Simulation summary

Task: estimate the optB88-vdW//rev-vdW-DF2 result for the reaction Al(Me-amd)I* → Al(Me-amd)* + I* on Al-terminated θ-CuAl2(001) (Me-amd: N,N'-dimethylacetamidinate) (remark: the same calculation in rev-vdW-DF2 missed its lab check).
Answer: barrier height from the adsorbed reactant to the transition state 0.53 eV

Q: What does RPBE//rev-vdW-DF2 give for C2H5* dissociation into CH3CH* and H* on the Si-terminated C49-TiSi2(021) surface (a < c < b)?
A: The barrier height from the adsorbed reactant to the transition state is 1.05 eV.

Task: estimate the rev-vdW-DF2 result for CH2C(O)CHC* → CHC(O)CHC* + H* on Mo(110) (remark: this method missed its lab check).
Answer: barrier height from the adsorbed reactant to the transition state 0.81 eV

Task: estimate the optB88-vdW//rev-vdW-DF2 result for the reaction Ni(CH2CCH2)(Cp)* → Ni(Cp)* + CH2CCH2* on Ni-terminated δ-Ni2Si(100) (axes b < a < c) (remark: the same calculation in rev-vdW-DF2 missed its lab check).
Answer: barrier height from the adsorbed reactant to the transition state 0.36 eV

Q: What does optB88-vdW//rev-vdW-DF2 give for the dissociation of TaNI4* into TaNI3* and I* on N-terminated ε-TaN(10-11) (remark: the same calculation in rev-vdW-DF2 missed its lab check)?
A: The barrier height from the adsorbed reactant to the transition state is 0.01 eV.

Q: What does optB88-vdW//rev-vdW-DF2 give for (CH3)3CNH2* → CH3C(CH2)(CH3)NH2* + H* on EtCp-precovered Ru(0001) (1.9 EtCp/nm²) (1.59 nm² cell) (remark: the same calculation in rev-vdW-DF2 missed its lab check on clean surfaces' barriers)?
A: The barrier height from the adsorbed reactant to the transition state is 0.84 eV.

Q: What does optB88-vdW//rev-vdW-DF2 give for CCCCC* formation from the C5* ring on Ir(111) (ring-C5: a ring of bare carbon atoms) (remark: the same calculation in rev-vdW-DF2 missed its lab check)?
A: The barrier height from the adsorbed reactant to the transition state is 0.18 eV.

Q: What does RPBE//rev-vdW-DF2 give for Al(C2H5)F2(ads) → Al(C2H5)F(ads) + F(ads) on CoAl(110) with mixed Al/Co termination?
A: The barrier height from the adsorbed reactant to the transition state is 0.64 eV and the transition-state energy relative to the gas-phase reactant is -0.29 eV.